* TiOsTe [F-43m]: DFT-PBEsol cell volume per atom 19 Å³ per atom
* Ti2AgIn [P4/mmm]: DFT-PBEsol near-Fermi-level density of states (DOS, window half-width ≈ 0.2 eV) 1.282 states/eV per atom, mean carrier speed at the Fermi energy 2.777 10⁵ m/s, spin polarisation in the vicinity of the Fermi level -6.41 %, maximum local spin moment 0.270 μ_B
* Fe2Zn2OSe3 [C222], fixed Fe2Zn2OTe3 cell: HISS (remark: doubtful: it relaxed to a cell whose proportions differ from the given one's by over 8%) total magnetic moment per atom 0.0 Bohr magnetons per atom
* Sr2TlInBrCl5 [P1]: DFT-PBEsol (remark: doubtful: two programs disagree under PBEsol) harmonic mean of the directional hole effective masses 3.994 mₑ
* Ca3As2P [P-62m]: DFT-HSE06 lowest optical-branch frequency at the BZ center (negative for an imaginary mode) 91.64 cm⁻¹
* In2PbI4 [C2/m]: MACE-MPA-0 (machine-learned potential) formation energy -0.7 eV atom⁻¹
* Li2LuYSe4 [P2/m]: DFT-PBEsol harmonic mean of the directional hole effective masses 0.571 mₑ, VRH shear modulus G 29.53 GPa, Young's modulus E in the Hill approximation 73.07 GPa, ν (Hill average) 0.237, longitudinal sound velocity vl (polycrystalline) 3.892 km/s
* HfIr2 [Cmmm]: DFT (LDA) formation energy -0.9 eV atom⁻¹
* MgZn2WN4 [I-42m]: vdW-DF-cx calculated Eg (direct) 2.312 eV
* InGa2AlP4 [I-4]: PET-OMat-S (machine-learned potential) mixing enthalpy with respect to I-42m In3AlP4 and I-42m Ga3AlP4 8.467 meV/atom
* ScAgCuGa [F-43m]: BEEF-vdW near-Fermi-level density of states (DOS, window half-width ≈ 0.2 eV) 0.383 states/eV per atom, mean carrier speed at the Fermi energy 5.885 10⁵ m/s
* cristobalite-type PNO [I212121]: SCAN cell volume per atom 12 Å³ per atom